Simulation summary

We ran DFT-r2SCAN on Mg5NiIn (space group P4/mmm) (-0.75% biaxial strain in the (001) plane) and found that its DOS within ~0.2 eV of EF is 0.374 states/eV per atom and its half-trace of the in-plane stress tensor (compression negative) is -0.421 GPa. When Ag3Ga2 (space group C2/m) is calculated with HSE12s, the DOS within ~0.2 eV of EF is 0.207 states/eV per atom. We ran r2SCAN+rVV10 on TiNi4Pt (space group F-43m) (at 10 GPa) and found that its DOS within ~0.2 eV of EF is 0.876 states/eV per atom. When PuRh3 (space group Pm-3m) (+3.6% biaxial strain in the (111) plane) is calculated with SG4, the DOS within ~0.2 eV of EF is 4.061 states/eV per atom, the average vF is 0.982 10⁵ m/s, the energy difference ΔE with respect to the unstrained lattice is 34.22 meV per atom and the half-trace of the in-plane stress tensor (compression negative) is 9.616 GPa. We ran LDA (VWN) on RuCo6Ni (space group P4/mmm) and found that its DOS within ~0.2 eV of EF is 1.558 states/eV per atom, its near-EF spin polarization is -21.47 % and its max. atomic spin moment ms is 1.638 Bohr magnetons. When Au5NiSb (space group P4/mmm) (on the lattice of Au5NiAs) is calculated with LAK, the DOS within ~0.2 eV of EF is 0.446 states/eV per atom. When CoPt3 (space group Cmmm) is calculated with DFT-r2SCAN, the DOS within ~0.2 eV of EF is 0.694 states/eV per atom, the average vF is 4.824 10⁵ m/s, the near-EF spin polarization is -13.78 %, the GH is 100.3 GPa, the Hill Young's modulus EH is 264.6 GPa and the max. atomic spin moment ms is 2.264 Bohr magnetons. In experiments on CoPt3 (L1_2 ordered, Pm-3m), the ordered moment is 1.64 μB (for Co, bulk, chemically ordered, polarized neutron scattering). We ran SG4 on Pd4Cu5 (space group I4/mmm) and found that its DOS within ~0.2 eV of EF is 0.566 states/eV per atom. We ran r2SCAN+SOC on Lu3C2 (space group P-3m1) and found that its DOS within ~0.2 eV of EF is 0.399 states/eV per atom. When W5Mo (space group P4/mmm) is calculated with DFT-r2SCAN, the DOS within ~0.2 eV of EF is 0.438 states/eV per atom. We ran optB86b-vdW on TaTi2Se6 (space group C2/m) and found that its DOS within ~0.2 eV of EF is 0.445 states/eV per atom. We ran DFT-PBEsol on Ir8Ni (space group I4/mmm) (+2% biaxial strain in the (110) plane, other dimensions held) and found that its DOS within ~0.2 eV of EF is 1.165 states/eV per atom, its energy difference ΔE with respect to the unstrained lattice is 26.89 meV per atom and its half-trace of the in-plane stress tensor (compression negative) is 14.90 GPa. We ran vdW-DF3-opt2 on Nb4Al3 (space group I4/mmm) and found that its DOS within ~0.2 eV of EF is 0.976 states/eV per atom. We ran DFT-r2SCAN on RuCo2CuAl4 (space group I4/mmm) and found that its DOS within ~0.2 eV of EF is 0.309 states/eV per atom. We ran r2SCAN+SOC on Pt5Cu3 (space group P4/mmm) and found that its DOS within ~0.2 eV of EF is 0.980 states/eV per atom. When Sc3PtGa5 (space group P-62m) is calculated with DFT-PBEsol, the DOS within ~0.2 eV of EF is 0.255 states/eV per atom. We ran DFT-r2SCAN on D022 VPt3 (space group I4/mmm) (+2.4% biaxial strain in the (001) plane) and found that its DOS within ~0.2 eV of EF is 0.855 states/eV per atom, its average vF is 3.467 10⁵ m/s, its near-EF spin polarization is 51.10 % and its max. atomic spin moment ms is 1.382 Bohr magnetons. In experiments on unstrained VPt3 (phase not stated), the ordered moment is 1 μB (for V, 1.7 K, atomically ordered). When AsTe (space group Fm-3m) (+1% uniaxial strain along [001], other dimensions held) is calculated with DFT-HSE06, the DOS within ~0.2 eV of EF is 0.474 states/eV per atom, the average vF is 16.29 10⁵ m/s, the energy difference ΔE with respect to the unstrained lattice is 0.953 meV per atom and the applied uniaxial stress (σ > 0 for tension) is 1.375 GPa. When Pt3Ni (space group P63/mmc) (at 8 GPa) is calculated with vdW-DF-cx, the DOS within ~0.2 eV of EF is 1.734 states/eV per atom, the near-EF spin polarization is -40.09 % and the max. atomic spin moment ms is 0.565 Bohr magnetons. We ran HISS on Pd2BiTe (space group P-6m2) (+2.4% uniaxial strain along [1-100], other dimensions held) and found that its DOS within ~0.2 eV of EF is 0.363 states/eV per atom, its average vF is 6.876 10⁵ m/s, its energy difference ΔE with respect to the unstrained lattice is 5.080 meV per atom and its applied uniaxial stress (σ > 0 for tension) is 3.144 GPa. We ran DFT (LDA) on MnFe2Ni (space group P4/mmm) (+1.6% biaxial strain in the (001) plane) (remark: doubtful) and found that its DOS within ~0.2 eV of EF is 1.255 states/eV per atom, its average vF is 2.777 10⁵ m/s, its near-EF spin polarization is 2.87 % and its max. atomic spin moment ms is 1.583 Bohr magnetons. We ran WC on Sr2Pd3ZnGe4 (space group P-4m2) (+1% uniaxial strain along [001]) and found that its DOS within ~0.2 eV of EF is 0.458 states/eV per atom. We ran DFT-PBEsol on TiNb2Si3Ge3 (space group C2) and found that its DOS within ~0.2 eV of EF is 0.269 states/eV per atom. When Ca5Ga4Ge (space group P4/mmm) is calculated with DFT-r2SCAN, the DOS within ~0.2 eV of EF is 0.427 states/eV per atom. We ran OFR2 on Mg3Y3PtCu2 (space group P-62m) (at 2 GPa) and found that its DOS within ~0.2 eV of EF is 0.980 states/eV per atom. We ran DFT-PBEsol on MgSc2Ir (space group P4/mmm) and found that its DOS within ~0.2 eV of EF is 0.616 states/eV per atom and its average vF is 3.914 10⁵ m/s. We ran DFT-HSE06 on Sc4Co2NiZn (space group R-3m) (+4.5% uniaxial strain along [1-100], other dimensions held) and found that its DOS within ~0.2 eV of EF is 0.536 states/eV per atom, its energy difference ΔE with respect to the unstrained lattice is 17.54 meV per atom and its applied uniaxial stress (σ > 0 for tension) is 7.402 GPa. When Y2Zr2Rh3 (space group R-3m) (+1% biaxial strain in the (0001) plane) is calculated with DFT-r2SCAN, the DOS within ~0.2 eV of EF is 0.527 states/eV per atom, the energy difference ΔE with respect to the unstrained lattice is 1.618 meV per atom and the half-trace of the in-plane stress tensor (compression negative) is 1.355 GPa. We ran DFT-PBEsol on ZrCoPtAl (space group F-43m) (on the lattice of TiCoPtAl) and found that its DOS within ~0.2 eV of EF is 0.829 states/eV per atom, its average vF is 3.146 10⁵ m/s, its near-EF spin polarization is -20.23 % and its max. atomic spin moment ms is 0.601 Bohr magnetons. We ran DFT (LDA) on Ni5GaP (space group P4/mmm) (+0.8% biaxial strain in the (100) plane) and found that its DOS within ~0.2 eV of EF is 0.174 states/eV per atom, its energy difference ΔE with respect to the unstrained lattice is 1.439 meV per atom and its half-trace of the in-plane stress tensor (compression negative) is 2.584 GPa. We ran r2SCAN+rVV10 on Ta4VFe5 (space group P4/mmm) (remark: doubtful) and found that its DOS within ~0.2 eV of EF is 0.665 states/eV per atom, its near-EF spin polarization is 50.43 % and its max. atomic spin moment ms is 2.062 Bohr magnetons. When PdCoNi2Ge2 (space group P-6m2) is calculated with DFT-r2SCAN, the DOS within ~0.2 eV of EF is 0.707 states/eV per atom.